Computed values

With PBE, we obtain for the (111) surface of cubic dicalcium silicide (film thickness 4.1 Å) (remark: doubtful: it includes the strain energy of another functional's geometry) an E_surf of 0.49 J m⁻².
Calculations on the (100) surface of tetragonal Al2NbNi (space group I-4m2) (film thickness 3.8 Å) with PBE yield a workfunction of 4.07 eV.
With PBEsol, we obtain for the (100) surface of orthorhombic Al3AsIn2P4 (space group Imm2) (film thickness 4.0 Å) an ionization potential (IP) of 5.74 eV.
Calculations on the (0001) surface of hexagonal hafnium metal (Hf) (space group P6/mmm) (film thickness 16.2 Å) with PBE yield a workfunction of 3.21 eV. Experimentally, Hf (P63/mmc) has a work function of 3.9 eV (commercially pure, 0.2-3% Zr).
Calculations on orthorhombic HgPbSeSn2Te3 (space group Amm2) with SevenNet-0 (machine-learned potential) yield a volume of 32.3 Å³/atom.
Calculations on the point defect Al_i^0 in aluminium (Al) (27-atom host supercell, chemical potentials taken from the elemental phases) with r2SCAN (remark: doubtful: it includes the strain energy of another functional's geometry) yield a defect formation energy of 3.97 eV.
Calculations on orthorhombic Se4TiW (space group Pmma) with GFN1-xTB (tight binding) (remark: doubtful: it relaxed to a cell whose proportions differ from the given one's by over 8%) yield a volume of 18.8 Å³/atom.
With PBEsol, we obtain for the point defect V_N^0 in alpha-H2LiN (simulation box of 32 atoms) a mean radial displacement of the defect's first coordination shell (positive outward) of -0.488 Å and a largest displacement of a host atom of 1.368 Å.